{"compound": "C", "space_group": "Fd-3m", "system": "Ni on C's site, charge -1, spin 3/2, about Td symmetry, nucleus: C with 4 C at 1.52 to 1.54 Å, 5.05 Å from the atom with the most spin, mean of 12 alike", "method": "HSE06 hybrid DFT", "smallest-magnitude principal value of the ¹³C hyperfine tensor [MHz]": 0.79, "middle principal component of the carbon-13 HFC tensor (ordered by magnitude) [MHz]": 0.89, "principal ¹³C hyperfine coupling constant of largest magnitude [MHz]": 1.71, "core contribution to A_iso(¹³C) [MHz]": -0.17}
{"compound": "amorphous indium gallium oxide with an atomic In:Ga ratio of 3:1", "system": "Ga atom (bonded to 4 O; 3.56 Å from the defect) at an O vacancy holding two H (charge 0; as two H on metals; the missing O was bonded to 2 In and 2 Ga; nearest metals Ga at 1.8 Å, In at 2.3 Å, Ga at 2.5 Å, In at 2.6 Å and Ga at 3.5 Å)", "method": "r2SCAN meta-GGA", "remark": "not checked against measurements; a learned potential made the glass; with the core hole its sign may differ", "initial-state gallium 1s core-electron binding energy minus its mean value in the film without defects [eV]": 0.10, "ΔE_B(Ga 1s, initial state) with respect to the same site in the defect-free cell [eV]": 0.17}
{"compound": "diffusion of the pair of substitutional W and a vacancy on Al sites along the Σ3 (112)[1-10] symmetric tilt grain boundary in L12 Al3Sc", "method": "r2SCAN meta-GGA", "remark": "not checked against measurements", "migration activation energy E_a,m parallel to [1-10] [eV]": 2.62, "migration activation energy E_a,m parallel to [11-1] [eV]": 2.84, "minimum migration barrier over directions, relative to the bulk value [eV]": 0.28, "migration barrier in the easiest direction minus the bulk's, plus the segregation energy [eV]": -1.07}
{"compound": "ligand substitution in aqueous medium ([Ru(OH)₄(H₂O)₂] + H⁺ + NO₃⁻ ⇄ [Ru(NO₃)(OH)₃(H₂O)₂] + H₂O)", "system": "ligand, in any protonation state: nitrate", "method": "ωB97M-V/C-PCM//B3LYP-D4 with no outer waters and a literature proton hydration energy", "remark": "not checked against measurements, and ωB97M-V/SMD's mean absolute error on binding constants is 9.3 log units", "decadic logarithm of K_eq at 25 °C": 4.2}
{"compound": "rhenium (Re)", "space_group": "P6₃/mmc, No. 194", "system": "suspended (10-11)-oriented film, 2.95 nm in thickness,, thickness 28 atomic layers, two Re-terminated surfaces, each cut 0.35 Å above the underlying layer, T = 300 K, I ∥ [1-210]", "method": "PBEsol + non-self-consistent spin-orbit coupling on rescaled r2SCAN geometries", "remark": "not checked against measurements", "ballistic Landauer conductance per width [G₀/nm]": 29.7, "Sharvin conductance per unit area [×10¹⁵ S/m²]": 0.784, "Sharvin conductance per unit area relative to the bulk value": 0.806, "(σ/τ)/(σ/τ)_bulk at equal constant τ": 0.578}
{"compound": "reaction AlH(EtCp)* → AlH* + (EtCp)* on Al-terminated Ni2Al3(10-11)", "method": "optB88-vdW//rev-vdW-DF2", "remark": "the same calculation in rev-vdW-DF2 missed its lab check", "intrinsic activation energy of the surface step, from the adsorbed reactant [eV]": 0.39}
{"compound": "the gas-phase dissociative ionization e⁻ + Fe(iPr-amd)2 → Fe(iPr-amd) + iPr-amd⁺ (rearranged) + 2 e⁻", "system": "iPr-amd: N,N'-diisopropylacetamidinato", "method": "r2SCAN-D4//ωB97X-D3(BJ)", "remark": "not checked against measurements; a ground state's spin is unsure", "minimum energy thermochemically required for the reaction at 0 K [eV]": 9.84}
{"compound": "non-crystalline In–Ga–Zn oxide with [In]:[Ga]:[Zn] = 2:3:1", "system": "In atom (neighbours O at 2.06, 2.17, 2.25 and 2.25 Å; nearest metal Zn at 2.94 Å; 3.85 Å from the defect) with the most spin in its sphere at an O vacancy with one H 6.0 Å away (charge 0; as H on metal; the missing O was bonded to 1 In and 2 Ga; the metals nearest to the vacant site are In at 2.0 Å, Zn at 2.2 Å, Ga at 2.5 Å, Ga at 3.0 Å and In at 3.1 Å)", "method": "LAK on r2SCAN geometries", "remark": "not checked against measurements; a learned potential made the glass; the isotropic part lacks core polarization; this form is never the stable one in HSE06", "¹¹⁵In hyperfine tensor average (A_xx + A_yy + A_zz)/3 [MHz]": 4414, "¹¹⁵In HFCC (smallest-magnitude principal component) [MHz]": 4316, "second-strongest principal hyperfine coupling to the indium-115 nucleus [MHz]": 4316, "principal value of A(¹¹⁵In) with the largest magnitude [MHz]": 4609}